Computed values

Within AM05, Re₅Ga [Cmmm] is found to have a N(E) within ~0.2 eV of E_F of 0.952 states/eV per atom.

Within GFN1-xTB (tight binding), PtS [Fm-3m] is found to have a N(E) within ~0.2 eV of E_F of 0.637 states/eV per atom, an average v_F of 8.194 10⁵ m/s and an energy difference ΔE with respect to the P42/mmc phase of 294.2 meV/atom.